{"compound": "bare α-quartz SiO2(0001), closed by siloxane bridges", "system": "reaction H2S → SH* + H* (dissociative adsorption), 1.44 nm² cell", "method": "r2SCAN+rVV10", "remark": "this method missed its lab check on barriers; may be largely strain; the products lie above the transition state; the saddle covers only part of the step; the saddle may be that of another motion", "ΔE‡ relative to the adsorbed reactants [eV]": 2.25, "saddle-point energy relative to the reactant asymptote [eV]": 2.07}
{"compound": "clean monoclinic HfO₂(1̄11) surface", "system": "etch step CH3Cl(g) → CH3 (on 1 O) + Cl (on 1 Hf) (CH3Cl breaking its C-Cl bond), periodic surface cell, 1.31 nm² in area", "method": "r2SCAN+rVV10", "remark": "not checked against measurements", "reaction barrier with respect to the adsorbed reactant [eV]": 1.28, "saddle-point energy relative to the separated reactants [eV]": 0.46, "activation energy of the reverse reaction [eV]": 2.39, "overall barrier height, max(Ej − Ei) for state j after state i [eV]": 1.28}
{"compound": "adsorbate-free Si(001)-(2×1) strained biaxially by −1.5% in the surface plane", "system": "reaction SiHCl3(g) → SiHCl2* + Cl* (dissociative adsorption; the two halves go to the two atoms of one dimer) at whichever two nearby dimer atoms give the lowest path (bare Si and bare Si), slab model with a 2.29 nm² lateral cell", "method": "RPBE//r2SCAN+rVV10", "remark": "r2SCAN+rVV10 missed its lab check on barriers", "activation energy with respect to the adsorbed reactant [eV]": 0.25, "ΔETS with reactants at infinite separation as reference [eV]": 0.41, "activation energy of the reverse reaction [eV]": 1.88, "overall kinetic barrier (largest cumulative energy climb between any state and a later one) [eV]": 0.41}
{"compound": "Si0.5Ge0.5(100)-(2×1), with one Cl on each dimer atom", "system": "etch step (*Si)2GeCl2 → the surface without it + GeCl2(g) (GeCl2 leaving; once the site has reacted with 1 Cl2), at a site where one Ge atom starts bonded to Cl at 2.14, Cl at 2.24, Si at 2.37, Si at 2.46 Å, 1.22 nm² cell", "method": "r2SCAN+rVV10", "remark": "this method missed its lab check on barriers; a lower path may exist; includes the strain of a crowded layer; one random arrangement of the alloy", "activation barrier [eV]": 1.40, "reverse reaction barrier with the products still adsorbed [eV]": 0.59}
{"compound": "amorphous TiO2 with 4.1 OH per nm², carrying the product of Ru(dmbd)(CO)3 → Ru(dmbd)(CO)2* + CO", "system": "reaction Ru(dmbd)(CO)2* + H2 → Ru(dmbd)(CO)(H2)* + CO, 1.46 nm² cell", "method": "rev-vdW-DF2//r2SCAN+rVV10", "remark": "not checked against measurements; one patch of a glass that a learned potential made; the ligand could probably leave far faster unaided", "energy barrier with respect to the adsorbed state [eV]": 1.87, "ΔE‡ relative to the separated reactants [eV]": 1.68}
{"compound": "amorphous Si₃N₄ surface with 4.3 NH₂ nm⁻² and 4.3 NH nm⁻²", "system": "reaction C3H7Cl2Si* + H2O → C3H8Cl2OSi + H* at a full inhibitor layer of trichloro(propyl)silane (bound by Si(nPr)Cl3 + H* → SiC3H7Cl2* + HCl; 2.6 per nm²), 1.16 nm² of surface per supercell", "method": "HSE06-D3(BJ)//r2SCAN+rVV10", "remark": "r2SCAN+rVV10 missed its lab check on layers' densities and losses; a higher saddle may lie on the way; its edge-sharing tetrahedra may be unusually reactive; one patch of a glass that a learned potential made; the slab has a lower form", "energy barrier with respect to the adsorbed state [eV]": 1.22, "ΔE‡ relative to the separated reactants [eV]": 0.91}
{"compound": "otherwise H-covered Ge(001)-2×1", "system": "reaction Si2H6(g) → SiH3* + SiH3* (dissociative adsorption) at the two atoms of one dimer (bare Ge and bare Ge), 2.56 nm² cell", "method": "HSE06-D3(BJ)//r2SCAN+rVV10", "remark": "r2SCAN+rVV10 missed its lab check on barriers", "activation energy with respect to the adsorbed reactant [eV]": 0.29, "ΔETS with reactants at infinite separation as reference [eV]": -0.30, "activation energy of the reverse reaction [eV]": 1.99, "overall kinetic barrier (largest cumulative energy climb between any state and a later one) [eV]": 0.29}
{"compound": "clean GaAs(001)-β2(2×4)", "system": "reaction SiH4(g) → SiH3* + H* (dissociative adsorption) at the two atoms of one dimer (bare As and bare As), the dimer is a top one, 2.55 nm² cell", "method": "ωB97M-V//r2SCAN+rVV10", "remark": "r2SCAN+rVV10 missed its lab check on barriers; a lower path may exist", "activation energy with respect to the adsorbed reactant [eV]": 2.54, "ΔETS with reactants at infinite separation as reference [eV]": 2.13, "activation energy of the reverse reaction [eV]": 1.66, "overall kinetic barrier (largest cumulative energy climb between any state and a later one) [eV]": 2.54}
{"compound": "otherwise clean Si₀.₂₅Ge₀.₇₅(001)-2×1", "system": "reaction Cl* + H* → HCl(g) (recombinative desorption) at neighbouring atoms of two dimers in one row (Si-Cl and Si-H), slab model with a 2.51 nm² lateral cell", "method": "RPBE//r2SCAN+rVV10", "remark": "r2SCAN+rVV10 missed its lab check on barriers; one random arrangement of the alloy; the saddle may be that of another motion", "activation barrier [eV]": 2.13, "reverse activation barrier measured from the adsorbed final state [eV]": 0.02, "ΔE‡_overall, largest rise from any state to a subsequent one, desorption step included [eV]": 2.13}
{"compound": "Cu₂O(100) with 5.6 bridging OH/nm² (model of native copper oxide)", "system": "reaction butanal → C4H7O* + H* (by C-H scission), 1.43 nm² of surface per supercell", "method": "rev-vdW-DF2//r2SCAN+rVV10", "remark": "r2SCAN+rVV10 missed its lab check on barriers", "energy barrier with respect to the adsorbed state [eV]": 1.52, "ΔE‡ relative to the separated reactants [eV]": 0.89}
{"compound": "Mo(110) (clean surface)", "system": "reaction RuCp2 → C10H9Ru* + H* (by C-H scission; RuCp2 = bis(cyclopentadienyl)ruthenium), 1.12 nm² of surface per supercell", "method": "optB88-vdW//r2SCAN+rVV10", "remark": "r2SCAN+rVV10 missed its lab check on barriers; crowded by its periodic images; the adsorbed molecule has a nearly broken bond", "energy barrier with respect to the adsorbed state [eV]": 0.76}
{"compound": "adsorbate-free Si(001)-(2×1) strained biaxially by +1.5% in the surface plane", "system": "reaction Sb (second layer) + Si (top layer) → Sb (top layer) + Si (second layer) (direct exchange between the top two layers; the two bonded atoms swap places directly, with no adatom or vacancy to help), slab model with a 2.44 nm² lateral cell", "method": "HSE06-D3(BJ)//r2SCAN+rVV10", "remark": "not checked against measurements; a bare dimer is flat rather than buckled in some state; its electronic state is in doubt; on this stretched face a flat dimer may be lower", "activation barrier [eV]": 1.22}
{"compound": "clean Ga-adatom GaN(0001)-(2×2) surface", "system": "reaction NH3(g) → NH2* + H* (dissociative adsorption; NH2 goes to the Ga rest atom and H to the Ga adatom) at an adatom and the nearest rest atom (bare Ga and bare Ga), slab model with a 1.05 nm² lateral cell", "method": "HSE06-D3(BJ)//r2SCAN+rVV10", "remark": "r2SCAN+rVV10 missed its lab check on barriers", "activation energy with respect to the adsorbed reactant [eV]": 1.32, "ΔETS with reactants at infinite separation as reference [eV]": -0.55, "activation energy of the reverse reaction [eV]": 0.80}
{"compound": "bare Ru(0001)", "system": "reaction CoCp2 → C10H9Co* + H* (by C-H scission; CoCp2 = bis(cyclopentadienyl)cobalt), 1.01 nm² cell", "method": "RPBE//r2SCAN+rVV10", "remark": "r2SCAN+rVV10 missed its lab check on barriers", "energy barrier with respect to the adsorbed state [eV]": 0.24, "ΔE‡ relative to the separated reactants [eV]": 0.27}
{"compound": "W(110) (clean surface)", "system": "reaction MoOF4 → MoF4* + O* at a full inhibitor layer of acetic acid (bound by AcOH → C2H3O2* + ½ H2; 7.4 per nm²), 1.48 nm² of surface per supercell", "method": "optB88-vdW//r2SCAN+rVV10", "remark": "not checked against measurements; from a constrained structure, not a true saddle; the adsorbed precursor is ionized, so this holds only at about one per cell; the inhibitors move aside, over an unknown barrier", "energy barrier with respect to the adsorbed state [eV]": 2.79}
{"compound": "amorphous Al₂O₃ with 7.2 OH per 100 Å² of surface", "system": "reaction Mo(C6H6)2 → Mo(C6H6)* + C6H6, 1.11 nm² of surface per supercell", "method": "rev-vdW-DF2//r2SCAN+rVV10", "remark": "r2SCAN+rVV10 missed its lab check on barriers; a higher saddle may lie on the way; a lower path may exist; one patch of a glass that a learned potential made; the slab has a lower form", "energy barrier with respect to the adsorbed state [eV]": 1.87}
{"compound": "bare TiN(100) surface", "system": "reaction SiMe2(NMe2)2 → C6H17N2Si* + H* (by C-H scission, with the H going to the surface's N; SiMe2(NMe2)2 = bis(dimethylamino)dimethylsilane), 1.16 nm² of surface per supercell", "method": "RPBE//r2SCAN+rVV10", "remark": "r2SCAN+rVV10 missed its lab check on barriers", "energy barrier with respect to the adsorbed state [eV]": 1.07, "ΔE‡ relative to the separated reactants [eV]": 1.97}
{"compound": "4H-SiC(0001) slab with every top-layer silicon atom terminated by one hydrogen atom", "system": "reaction Si-H* + MoO2Cl2 → Si-MoO2Cl* + HCl, 0.98 nm² of surface per supercell", "method": "optB88-vdW//r2SCAN+rVV10", "remark": "r2SCAN+rVV10 missed its lab check on barriers; a lower path may exist; on the hexagonally stacked one of this polytype's two terraces", "energy barrier with respect to the adsorbed state [eV]": 2.65, "ΔE‡ relative to the separated reactants [eV]": 2.26}
{"compound": "Cu(111) with its terrace covered by 1.1 I per nm²", "system": "etch step *CuI + *I → CuI2(g) (the Cu is an adatom, and takes I from the terrace), periodic surface cell, 0.88 nm² in area", "method": "r2SCAN+rVV10", "remark": "not checked against measurements", "activation barrier [eV]": 0.08, "reverse reaction barrier with the products still adsorbed [eV]": 0.25}